Relaxed structures from a DFT study of the etch step (*Ge)2(*GeI)GeI + I(g) → (*Ge)2GeI2 + *GeI• (I• breaking the Ge-Ge dimer bond) on Ge(100)-(2×1), with one I on each dimer atom

They can include metastable forms and reference structures, such as a clean host or a free molecule. Learned potentials proposed many of the starting structures, and made any amorphous part.

A slab (Ge56H16I9, net moment 1 μB), relaxed in r2SCAN+rVV10 with the first 32 atoms held:
81
Lattice="11.3135 0 0 0 11.3135 0 0 0 30" pbc="T T F"
H 3.677 0.849 6.007
H 9.331 0.846 6
H 4.808 1.98 6.007
H 10.467 1.982 6
H 0.846 3.674 6
H 6.505 3.677 6.007
H 1.982 4.811 6
H 7.637 4.808 6.007
H 3.674 6.503 6
H 9.334 6.505 6.007
H 4.811 7.639 6
H 10.465 7.637 6.007
H 0.849 9.334 6.007
H 6.503 9.331 6
H 1.98 10.465 6.007
H 7.639 10.467 6
Ge 2.828 0 6.937
Ge 8.485 0 6.937
Ge 0 2.828 6.937
Ge 5.657 2.828 6.937
Ge 2.828 5.657 6.937
Ge 8.485 5.657 6.937
Ge 0 8.485 6.937
Ge 5.657 8.485 6.937
Ge 1.414 1.414 8.352
Ge 7.071 1.414 8.352
Ge 4.243 4.243 8.352
Ge 9.899 4.243 8.352
Ge 1.414 7.071 8.352
Ge 7.071 7.071 8.352
Ge 4.243 9.899 8.352
Ge 9.899 9.899 8.352
Ge 8.506 2.808 9.748
Ge 2.847 8.467 9.749
Ge 11.292 0.022 9.766
Ge 2.809 2.848 9.75
Ge 0.02 5.636 9.766
Ge 5.636 5.678 9.766
Ge 8.466 8.504 9.751
Ge 5.679 11.291 9.766
Ge 4.234 1.419 11.091
Ge 7.079 4.234 11.087
Ge 9.891 7.077 11.093
Ge 1.419 9.891 11.091
Ge 9.888 1.426 11.247
Ge 1.423 4.231 11.247
Ge 4.232 7.084 11.245
Ge 7.083 9.89 11.249
Ge 5.663 2.826 12.46
Ge 8.486 5.65 12.463
Ge 11.311 8.486 12.464
Ge 2.828 11.311 12.463
Ge 8.485 0.003 12.707
Ge 11.311 2.829 12.706
Ge 2.826 5.661 12.699
Ge 5.656 8.486 12.703
Ge 1.457 1.323 14.007
Ge 6.984 1.463 14.015
Ge 4.33 4.197 13.995
Ge 9.858 4.334 14.015
Ge 7.116 6.981 14.002
Ge 1.325 7.117 14.007
Ge 9.988 9.857 14.011
Ge 4.2 9.99 14.01
Ge 3.307 2.353 15.198
Ge 8.011 3.31 15.218
Ge 8.96 8.007 15.204
Ge 2.356 8.959 15.207
Ge 5.085 0.573 15.326
Ge 6.225 5.088 15.318
Ge 10.746 6.232 15.326
Ge 0.574 10.738 15.324
I 8.825 2.485 17.446
I 2.441 3.243 17.388
I 3.214 8.085 17.407
I 8.066 8.792 17.417
I 5.343 0.298 17.817
I 10.977 5.959 17.816
I 0.279 11.015 17.811
I 5.886 5.291 17.88
I 7.642 5.646 20.401

A slab (Ge56H16I9, net moment 1 μB), relaxed in r2SCAN+rVV10 with the first 32 atoms held:
81
Lattice="11.3135 0 0 0 11.3135 0 0 0 30" pbc="T T F"
H 3.677 0.849 6.007
H 9.331 0.846 6
H 4.808 1.98 6.007
H 10.467 1.982 6
H 0.846 3.674 6
H 6.505 3.677 6.007
H 1.982 4.811 6
H 7.637 4.808 6.007
H 3.674 6.503 6
H 9.334 6.505 6.007
H 4.811 7.639 6
H 10.465 7.637 6.007
H 0.849 9.334 6.007
H 6.503 9.331 6
H 1.98 10.465 6.007
H 7.639 10.467 6
Ge 2.828 0 6.937
Ge 8.485 0 6.937
Ge 0 2.828 6.937
Ge 5.657 2.828 6.937
Ge 2.828 5.657 6.937
Ge 8.485 5.657 6.937
Ge 0 8.485 6.937
Ge 5.657 8.485 6.937
Ge 1.414 1.414 8.352
Ge 7.071 1.414 8.352
Ge 4.243 4.243 8.352
Ge 9.899 4.243 8.352
Ge 1.414 7.071 8.352
Ge 7.071 7.071 8.352
Ge 4.243 9.899 8.352
Ge 9.899 9.899 8.352
Ge 0.005 5.643 9.733
Ge 5.67 11.308 9.733
Ge 11.289 0.024 9.762
Ge 2.829 2.847 9.785
Ge 8.508 2.805 9.755
Ge 5.634 5.68 9.765
Ge 2.845 8.468 9.751
Ge 8.466 8.484 9.785
Ge 4.313 1.429 11.132
Ge 7.076 4.238 11.091
Ge 9.885 7 11.132
Ge 1.415 9.898 11.088
Ge 1.39 4.277 11.208
Ge 4.232 7.081 11.244
Ge 7.036 9.924 11.208
Ge 9.894 1.42 11.252
Ge 0.006 8.443 12.438
Ge 2.871 11.307 12.438
Ge 5.764 2.832 12.551
Ge 8.481 5.55 12.552
Ge 8.416 0.022 12.67
Ge 11.291 2.898 12.67
Ge 2.777 5.69 12.679
Ge 5.623 8.536 12.679
Ge 1.505 1.416 13.864
Ge 4.233 4.154 13.924
Ge 7.159 7.081 13.924
Ge 9.897 9.808 13.864
Ge 1.334 7.169 14.076
Ge 4.143 9.979 14.076
Ge 7.138 1.516 14.178
Ge 9.796 4.174 14.179
Ge 0.425 10.889 14.972
Ge 3.34 2.294 15.249
Ge 5.674 5.639 15.169
Ge 9.019 7.973 15.249
Ge 5.161 0.545 15.26
Ge 10.768 6.152 15.26
Ge 2.157 9.156 15.321
Ge 8.724 2.587 15.981
I 4.304 7.009 16.783
I 6.922 4.392 17.028
I 10.753 0.561 17.09
I 2.852 2.912 17.639
I 8.401 8.461 17.639
I 5.731 0.076 17.663
I 11.24 5.585 17.663
I 2.035 9.282 17.897
I 8.808 2.509 19.014

A slab (Ge56H16I9), relaxed in r2SCAN+rVV10 with the first 32 atoms held:
81
Lattice="11.3135 0 0 0 11.3135 0 0 0 30" pbc="T T F"
H 3.677 0.849 6.007
H 9.331 0.846 6
H 4.808 1.98 6.007
H 10.467 1.982 6
H 0.846 3.674 6
H 6.505 3.677 6.007
H 1.982 4.811 6
H 7.637 4.808 6.007
H 3.674 6.503 6
H 9.334 6.505 6.007
H 4.811 7.639 6
H 10.465 7.637 6.007
H 0.849 9.334 6.007
H 6.503 9.331 6
H 1.98 10.465 6.007
H 7.639 10.467 6
Ge 2.828 0 6.937
Ge 8.485 0 6.937
Ge 0 2.828 6.937
Ge 5.657 2.828 6.937
Ge 2.828 5.657 6.937
Ge 8.485 5.657 6.937
Ge 0 8.485 6.937
Ge 5.657 8.485 6.937
Ge 1.414 1.414 8.352
Ge 7.071 1.414 8.352
Ge 4.243 4.243 8.352
Ge 9.899 4.243 8.352
Ge 1.414 7.071 8.352
Ge 7.071 7.071 8.352
Ge 4.243 9.899 8.352
Ge 9.899 9.899 8.352
Ge 2.817 2.834 9.748
Ge 0.012 5.652 9.748
Ge 11.304 0.002 9.773
Ge 8.521 2.791 9.753
Ge 5.621 5.694 9.753
Ge 2.838 8.482 9.774
Ge 8.469 8.495 9.757
Ge 5.674 11.302 9.756
Ge 7.072 4.243 11.045
Ge 4.228 1.399 11.122
Ge 9.916 7.086 11.125
Ge 1.416 4.244 11.187
Ge 1.414 9.899 11.164
Ge 7.071 9.899 11.217
Ge 9.893 1.383 11.255
Ge 4.25 7.104 11.256
Ge 5.655 2.871 12.435
Ge 8.49 5.612 12.437
Ge 0.052 2.804 12.632
Ge 2.779 5.683 12.638
Ge 11.292 8.502 12.571
Ge 2.853 11.296 12.564
Ge 5.665 8.54 12.708
Ge 8.477 11.26 12.708
Ge 6.897 1.405 13.933
Ge 4.227 4.19 13.92
Ge 9.92 4.292 13.921
Ge 7.25 7.083 13.931
Ge 1.479 1.39 14.058
Ge 1.354 7.098 14.068
Ge 4.167 9.909 14.171
Ge 9.975 9.891 14.175
Ge 8.422 2.794 15.175
Ge 5.731 5.684 15.167
Ge 3.348 2.4 15.309
Ge 10.796 6.085 15.309
Ge 5.066 0.549 15.351
Ge 9.076 7.936 15.356
Ge 2.215 8.943 15.427
Ge 0.616 10.862 15.416
I 9.103 1.106 16.92
I 7.079 4.249 16.933
I 4.996 7.35 16.909
I 10.916 4.88 17.548
I 3.24 3.596 17.553
I 5.447 0.003 17.796
I 1.172 0.423 17.793
I 1.64 8.088 17.813
I 8.667 8.463 17.802

A slab (Ge56H16I9, net moment 1 μB), relaxed in r2SCAN+rVV10 with the first 32 atoms held:
81
Lattice="11.3135 0 0 0 11.3135 0 0 0 30" pbc="T T F"
H 3.677 0.848 6.007
H 9.331 0.846 6
H 4.808 1.98 6.007
H 10.467 1.982 6
H 0.846 3.674 6
H 6.505 3.677 6.007
H 1.982 4.811 6
H 7.637 4.808 6.007
H 3.674 6.503 6
H 9.334 6.505 6.007
H 4.811 7.639 6
H 10.465 7.637 6.007
H 0.848 9.334 6.007
H 6.503 9.331 6
H 1.98 10.465 6.007
H 7.639 10.467 6
Ge 2.828 0 6.937
Ge 8.485 0 6.937
Ge 0 2.828 6.937
Ge 5.657 2.828 6.937
Ge 2.828 5.657 6.937
Ge 8.485 5.657 6.937
Ge 0 8.485 6.937
Ge 5.657 8.485 6.937
Ge 1.414 1.414 8.352
Ge 7.071 1.414 8.352
Ge 4.243 4.243 8.352
Ge 9.899 4.243 8.352
Ge 1.414 7.071 8.352
Ge 7.071 7.071 8.352
Ge 4.243 9.899 8.352
Ge 9.899 9.899 8.352
Ge 0.006 5.643 9.734
Ge 5.671 11.307 9.734
Ge 11.29 0.024 9.762
Ge 2.829 2.847 9.784
Ge 8.509 2.804 9.755
Ge 5.634 5.68 9.764
Ge 2.845 8.468 9.753
Ge 8.467 8.485 9.784
Ge 4.31 1.427 11.131
Ge 7.075 4.238 11.088
Ge 9.887 7.003 11.131
Ge 1.415 9.898 11.09
Ge 1.391 4.276 11.21
Ge 4.232 7.081 11.245
Ge 7.037 9.922 11.21
Ge 9.895 1.418 11.252
Ge 0.007 8.445 12.443
Ge 2.868 11.307 12.443
Ge 5.761 2.83 12.545
Ge 8.483 5.552 12.545
Ge 8.417 0.021 12.671
Ge 11.292 2.896 12.671
Ge 2.779 5.69 12.682
Ge 5.623 8.534 12.682
Ge 1.502 1.413 13.872
Ge 4.237 4.152 13.923
Ge 7.161 7.076 13.923
Ge 9.9 9.811 13.872
Ge 1.335 7.169 14.079
Ge 4.144 9.978 14.079
Ge 7.137 1.52 14.171
Ge 9.793 4.175 14.171
Ge 0.425 10.888 14.992
Ge 3.343 2.293 15.249
Ge 5.687 5.626 15.172
Ge 9.02 7.97 15.249
Ge 5.165 0.546 15.258
Ge 10.767 6.147 15.258
Ge 2.16 9.153 15.326
Ge 8.727 2.585 15.97
I 4.314 6.999 16.78
I 6.934 4.378 17.037
I 10.761 0.55 17.117
I 2.859 2.915 17.638
I 8.397 8.453 17.638
I 5.739 0.08 17.66
I 11.233 5.574 17.661
I 2.049 9.265 17.902
I 8.81 2.502 19.037

A slab (Ge56H16I9), relaxed in r2SCAN+rVV10 with the first 32 atoms held:
81
Lattice="11.3135 0 0 0 11.3135 0 0 0 30" pbc="T T F"
H 3.677 0.849 6.007
H 9.331 0.846 6
H 4.808 1.98 6.007
H 10.467 1.982 6
H 0.846 3.674 6
H 6.505 3.677 6.007
H 1.982 4.811 6
H 7.637 4.808 6.007
H 3.674 6.503 6
H 9.334 6.505 6.007
H 4.811 7.639 6
H 10.465 7.637 6.007
H 0.849 9.334 6.007
H 6.503 9.331 6
H 1.98 10.465 6.007
H 7.639 10.467 6
Ge 2.828 0 6.937
Ge 8.485 0 6.937
Ge 0 2.828 6.937
Ge 5.657 2.828 6.937
Ge 2.828 5.657 6.937
Ge 8.485 5.657 6.937
Ge 0 8.485 6.937
Ge 5.657 8.485 6.937
Ge 1.414 1.414 8.352
Ge 7.071 1.414 8.352
Ge 4.243 4.243 8.352
Ge 9.899 4.243 8.352
Ge 1.414 7.071 8.352
Ge 7.071 7.071 8.352
Ge 4.243 9.899 8.352
Ge 9.899 9.899 8.352
Ge 2.817 2.834 9.747
Ge 0.012 5.652 9.748
Ge 11.304 0.002 9.773
Ge 8.521 2.791 9.753
Ge 5.621 5.694 9.753
Ge 2.838 8.482 9.774
Ge 8.469 8.495 9.757
Ge 5.674 11.302 9.755
Ge 7.071 4.242 11.045
Ge 4.228 1.399 11.121
Ge 9.916 7.085 11.125
Ge 1.417 4.245 11.188
Ge 1.413 9.899 11.163
Ge 7.072 9.899 11.217
Ge 9.893 1.383 11.255
Ge 4.25 7.104 11.256
Ge 5.655 2.869 12.434
Ge 8.49 5.611 12.438
Ge 0.053 2.805 12.631
Ge 2.78 5.683 12.64
Ge 11.292 8.502 12.571
Ge 2.853 11.297 12.562
Ge 5.665 8.54 12.708
Ge 8.477 11.261 12.709
Ge 6.898 1.407 13.935
Ge 4.23 4.189 13.919
Ge 9.92 4.291 13.921
Ge 7.25 7.083 13.93
Ge 1.479 1.39 14.056
Ge 1.355 7.1 14.069
Ge 4.165 9.909 14.169
Ge 9.975 9.892 14.174
Ge 8.423 2.793 15.181
Ge 5.735 5.681 15.167
Ge 5.065 0.547 15.348
Ge 3.349 2.398 15.307
Ge 10.796 6.085 15.306
Ge 9.076 7.936 15.355
Ge 2.215 8.944 15.431
Ge 0.615 10.863 15.414
I 9.087 1.094 16.923
I 7.086 4.254 16.939
I 4.981 7.341 16.907
I 10.923 4.877 17.543
I 3.246 3.591 17.553
I 1.164 0.433 17.788
I 1.635 8.098 17.821
I 8.659 8.457 17.801
I 5.435 11.307 17.793
